r2SCAN+rVV10 predicts that the reaction Si-H* + Ta(NtBu)(NEt2)3 → Si-Ta(NtBu)(NEt2)2* + HNEt2 (ligand exchange on a hydrogen-ended surface) on H:Si(100)-2×1 with both atoms of every dimer singly terminated (calculated in a cell of 1.18 square nanometers) has an outward dipole moment change Δμ per cell after the reaction step, relative to the surface before it, excluding any gas-phase product of 0.56 e Å.
r2SCAN+rVV10 predicts that the etch step (*O)3SiF + HF(g) + H2O(g) → (*O)2SiF2 + *OH + H2O(g) (HF breaking the Si-O back bond, with H2O as the proton's relay; biaxially strained by -2%) on α-cristobalite SiO2(101) surface with 4.9 single silanols/nm² (computational cell spanning 1.57 nm² in the surface plane) has an outward surface dipole change per cell from before to after the step, with any gas-phase product removed of -0.03 e Å.
r2SCAN+rVV10 predicts that the etch step (*Ge)2(*GeH)Si(OH) + HF(g) → (*Ge)(*GeH)SiF(OH) + *GeH (HF breaking the Si-Ge back bond) on Si0.5Ge0.5(100) surface with OH on the Si atom and H on the Ge atom of every dimer, on alternating sides of the dimer row (Si site with initial bond lengths Si-O 1.66 Å and Si-Ge 2.38, 2.39, 2.46 Å, breaking the 2.38 Å bond, 1.22 nm² cell) (remark: one random arrangement of the alloy) has a change Δp in the outward component of the cell's electric dipole moment from the starting surface to the activated complex of -0.13 e Å, a Hirshfeld atomic charge q(Ge) of the reacting atom at the TS of 0.02 e, a Hirshfeld atomic charge q(Si) of the reacting atom at the TS of 0.24 e, a Hirshfeld atomic charge q(F) of the reacting atom at the TS of -0.21 e, a Hirshfeld atomic charge q(H) of the reacting atom at the TS of 0.01 e and a change in the slab's outward dipole per simulation cell from the unreacted surface to the products before desorption of -0.10 e Å.